compound, space group, theory, result
Rb2LiVF6, "Fm-3m, #225", r2SCAN+U, mean Bader charge (Rb) 0.90 e; mean Bader charge (Li) 0.93 e; mean Bader charge (V) 2.10 e; mean Bader charge (F) -0.81 e
SrRuO3, "R-3c, #167", r2SCAN meta-GGA, mean Bader charge (Sr) 1.63 e; mean Bader charge (Ru) 1.84 e; mean Bader charge (O) -1.16 e
La2ZnSi, "P2_1/m, #11", r2SCAN meta-GGA, mean Bader charge (La) 1.21 e; mean Bader charge (Zn) -0.92 e; mean Bader charge (Si) -1.51 e
YCu2Ga3, C2/m, r2SCAN meta-GGA, mean Bader charge (Y) 1.70 e; mean Bader charge (Cu) -0.52 e; mean Bader charge (Ga) -0.22 e
Pd5AuP, "P4/mmm, #123", r2SCAN meta-GGA, mean Bader charge (Pd) 0.01 e; mean Bader charge (Au) -0.19 e; mean Bader charge (P) 0.14 e
Na2BiNpO6, "P2_1/c, #14", r2SCAN meta-GGA, mean Bader charge (Na) 0.89 e; mean Bader charge (Bi) 2.05 e; mean Bader charge (Np) 2.91 e; mean Bader charge (O) -1.12 e
CrAu6Al2, "Fmmm, #69", r2SCAN meta-GGA, mean Bader charge (Cr) 1.03 e; mean Bader charge (Au) -0.82 e; mean Bader charge (Al) 1.94 e
Ba2Cu3O4Cl2, "I4/mmm, #139", r2SCAN+U, mean Bader charge (Ba) 1.60 e; mean Bader charge (Cu) 1.12 e; mean Bader charge (O) -1.23 e; mean Bader charge (Cl) -0.82 e
ScNiRu2B, "P4/mmm, #123", r2SCAN meta-GGA, mean Bader charge (Sc) 1.62 e; mean Bader charge (Ni) -0.23 e; mean Bader charge (Ru) -0.52 e; mean Bader charge (B) -0.35 e
Zr8C2N3, "C2/m, #12", r2SCAN meta-GGA, mean Bader charge (Zr) 1.30 e; mean Bader charge (C) -2.28 e; mean Bader charge (N) -1.96 e
C15H12AgF3N4O3S, "P-1, #2", r2SCAN+rVV10, mean Bader charge (Ag) 0.70 e; mean Bader charge (C) 0.31 e; mean Bader charge (O) -1.40 e; mean Bader charge (N) -1.29 e; mean Bader charge (H) 0.21 e; mean Bader charge (S) 3.48 e
CsMnAs, "P4/nmm, #129", r2SCAN+rVV10, mean Bader charge (Cs) 0.67 e; mean Bader charge (Mn) 0.82 e; mean Bader charge (As) -1.48 e
InGaSn, I4mm, r2SCAN meta-GGA, mean Bader charge (In) 0.15 e; mean Bader charge (Ga) -0.10 e; mean Bader charge (Sn) -0.05 e
Y4Si3S12, R3c, r2SCAN meta-GGA, mean Bader charge (Y) 2.08 e; mean Bader charge (Si) 2.71 e; mean Bader charge (S) -1.37 e
YPd3Si2, "C2/m, #12", r2SCAN meta-GGA, mean Bader charge (Y) 1.80 e; mean Bader charge (Pd) -0.77 e; mean Bader charge (Si) 0.26 e
La2AlGe6, C2/m, r2SCAN meta-GGA, mean Bader charge (La) 1.43 e; mean Bader charge (Al) 1.55 e; mean Bader charge (Ge) -0.74 e